{"compound": "sinoite (disilicon dinitride oxide)", "system": "under biaxial strain of -4.5% in the (001) plane, other dimensions fixed", "method": "GGA-PBEsol", "energy relative to the unstrained cell [meV/atom]": 43.43, "mean in-plane stress, positive in tension [GPa]": -12.27}
{"compound": "CaGa2P2", "space_group": "P6_3/mmc", "system": "under biaxial strain of +2.4% in the (0001) plane, other dimensions fixed", "method": "GGA-PBE", "energy relative to the unstrained cell [meV/atom]": 11.34, "mean in-plane stress, positive in tension [GPa]": 3.490}
{"compound": "HgGa2S4", "space_group": "Ama2", "system": "-1.2% biaxial strain in the (001) plane", "method": "GGA-PBEsol", "energy relative to the unstrained cell [meV/atom]": 1.037, "mean in-plane stress, positive in tension [GPa]": -0.537}
{"compound": "CuPt-ordered InGaSb2", "system": "+2% isotropic strain within the (0001) plane", "method": "PET-OMat-S (machine-learned potential)", "energy relative to the unstrained cell [meV/atom]": 6.908, "mean in-plane stress, positive in tension [GPa]": 1.582}
{"compound": "CdMg3S3Te", "space_group": "P3m1", "system": "+1% isotropic strain within the (0001) plane", "method": "PET-MAD-S 1.6+D3(BJ) (machine-learned potential)", "energy relative to the unstrained cell [meV/atom]": 1.314, "mean in-plane stress, positive in tension [GPa]": 0.832}
{"compound": "SnAl2GeO6", "space_group": "R3", "system": "+1.2% isotropic strain within the (0001) plane", "method": "WC", "remark": "doubtful: it includes the strain energy of another functional's geometry", "energy relative to the unstrained cell [meV/atom]": 2.546}
{"compound": "CdZn4S4Se", "space_group": "R3m", "system": "-3.6% uniaxial strain along [11-20]", "method": "Stillinger-Weber (force field)", "energy relative to the unstrained cell [meV/atom]": 7.359, "uniaxial stress, positive in tension [GPa]": -3.019}
{"compound": "In2GaAlSb4", "space_group": "Pmm2", "system": "under biaxial strain of +2% in the (001) plane, other dimensions fixed", "method": "GGA-PBEsol", "energy relative to the unstrained cell [meV/atom]": 7.103, "mean in-plane stress, positive in tension [GPa]": 1.821}
{"compound": "LiMg6GaO8", "space_group": "P4/mmm", "system": "-1% strain applied along the [110] axis", "method": "GGA-PBE", "energy relative to the unstrained cell [meV/atom]": 0.905, "uniaxial stress, positive in tension [GPa]": -2.817}
{"compound": "ZrRuN2", "space_group": "R-3m", "system": "sheared by +2.4% between the [0001] and [1-100] axes", "method": "GGA-PBEsol", "energy relative to the unstrained cell [meV/atom]": 4.035, "shear stress [GPa]": 5.213}
{"compound": "HfMo2Cr", "space_group": "P2/m", "system": "+1.12% shear strain between [010] and [100]", "method": "SevenNet-0 (machine-learned potential)", "remark": "doubtful: it relaxed to a cell whose proportions differ from the given one's by over 8%", "energy relative to the unstrained cell [meV/atom]": 0.202, "shear stress [GPa]": 0.352}
{"compound": "NiSi2", "space_group": "Fm-3m", "system": "-2.25% uniaxial strain along [110], other dimensions held", "method": "GFN1-xTB (tight binding)", "energy relative to the unstrained cell [meV/atom]": 3.030, "uniaxial stress, positive in tension [GPa]": -2.976}
{"compound": "boron nitride (BN)", "space_group": "P6_3/mmc", "system": "-1% isotropic strain within the (0001) plane", "method": "rVV10", "energy relative to the unstrained cell [meV/atom]": 6.165, "mean in-plane stress, positive in tension [GPa]": -11.03}
{"compound": "Ba2PCl", "space_group": "R-3m", "system": "-1.6% strain applied along the [11-20] axis", "method": "PET-OMat-S (machine-learned potential)", "energy relative to the unstrained cell [meV/atom]": 1.227, "uniaxial stress, positive in tension [GPa]": -0.682}
{"compound": "H2CdO2", "space_group": "P-3m1", "system": "+0.5% isotropic strain within the (0001) plane", "method": "LDA", "energy relative to the unstrained cell [meV/atom]": 0.244, "mean in-plane stress, positive in tension [GPa]": 0.805}
{"compound": "CdZnSeTe", "space_group": "P3m1", "system": "+1% isotropic strain within the (0001) plane", "method": "GGA-PBE", "energy relative to the unstrained cell [meV/atom]": 1.366, "mean in-plane stress, positive in tension [GPa]": 0.713}
{"compound": "Ba2TiSnO6", "space_group": "Pmm2", "system": "+1% biaxial strain in the (010) plane", "method": "rigid-ion Morse (force field)", "remark": "doubtful", "energy relative to the unstrained cell [meV/atom]": 2.064, "mean in-plane stress, positive in tension [GPa]": 2.420}
{"compound": "zinc-blende GaN", "space_group": "F-43m", "system": "-0.75% biaxial strain in the (001) plane", "method": "MACE-MPA-0 (machine-learned potential)", "energy relative to the unstrained cell [meV/atom]": 0.887, "mean in-plane stress, positive in tension [GPa]": -1.627}
{"compound": "SrCaRu2O6", "space_group": "I-42m", "system": "+2% strain applied along the [100] axis", "method": "SevenNet-0 (machine-learned potential)", "energy relative to the unstrained cell [meV/atom]": 1.585, "uniaxial stress, positive in tension [GPa]": 2.077}
{"compound": "SiGe", "space_group": "Pmma", "system": "-3% isotropic strain within the (100) plane", "method": "rSCAN", "energy relative to the unstrained cell [meV/atom]": 25.11, "mean in-plane stress, positive in tension [GPa]": -6.434}
{"compound": "MgZnO2", "space_group": "P-4m2", "system": "-2% biaxial strain in the (001) plane", "method": "LDA", "energy relative to the unstrained cell [meV/atom]": 3.175, "mean in-plane stress, positive in tension [GPa]": -2.260}
{"compound": "ZrTaNbVC4", "space_group": "R3m", "system": "+3% isotropic strain within the (0001) plane", "method": "GGA-PBE", "remark": "doubtful: it includes the strain energy of another functional's geometry", "energy relative to the unstrained cell [meV/atom]": 13.54}
{"compound": "ZrTaC2", "space_group": "Pmm2", "system": "under biaxial strain of +1% in the (010) plane, other dimensions fixed", "method": "MACE-MPA-0 (machine-learned potential)", "energy relative to the unstrained cell [meV/atom]": 4.399, "mean in-plane stress, positive in tension [GPa]": 5.472}
{"compound": "Heusler LaCu2In", "system": "-3% strain applied along the [111] axis", "method": "PET-OMat-S (machine-learned potential)", "energy relative to the unstrained cell [meV/atom]": 3.588, "uniaxial stress, positive in tension [GPa]": -2.184}